Compound; Symmetry; System; Theory; Remark; Result
titanium niobium silicide TiNbSi4; P-1; -; HSE06; -; V/N 14 Å³ per atom
ordered In0.25Ga0.75P; Pm; at 3 GPa; PBE0; -; calculated band gap 2.6 eV
strontium zinc cadmium fluoride SrZnCdF6; P312; +2% (0001) biaxial strain; r²SCAN; -; (0001) out-of-plane strain -3.275 %
AsBiLu2O8; C2; -2.4% (001) biaxial strain; r²SCAN; -; (001) out-of-plane strain 2.121 %
NiAs-type STi; -; -3.6% [1-100] uniaxial strain, lateral dimensions fixed; PET-MAD-S 1.6 (machine-learned potential); -; lowest zone-center optical phonon frequency (negative if imaginary) 228.1 cm^-1
titanium germanide Ti2Ge; P4/nmm; -; r²SCAN; -; bulk resistivity at room temperature 41 uOhm cm
nickel antimonide Ni3Sb; Pm-3m; -; rVV10; without LO-TO splitting; highest-frequency Γ mode without LO–TO splitting 234 cm^-1
BaBrSe; Immm; -4.5% axial strain in the [010] direction; r²SCAN; -; "lattice constant a 4.676 Å; lattice constant b 5.908 Å; lattice constant c 15.80 Å; density 4.508 g/cc; average nearest-neighbor distance 2.969 Å; minimum first-shell coordination distance d_min of Se 2.405 Å"
Ca3Ag; P-6m2; on the lattice of Ca3Mg; r²SCAN; -; "average nearest-neighbor distance 3.335 Å; Ag-site bond length averaged over the 12 nearest neighbours 3.505 Å"
Rb4AuCl3; Pm-3m; -; r²SCAN; without LO-TO splitting; highest-frequency Γ mode without LO–TO splitting 115 cm^-1
VW; Cmmm; -; HSEsol; -; "density of electronic states g(E) within roughly 0.4 eV on either side of the Fermi level 0.717 states/eV per atom; maximum zone-centre phonon frequency ω_max of the modelled cell 322.1 cm^-1"
ordered SrS0.5Se0.5; R-3m; -; LDA; -; formation energy -2.4 eV per atom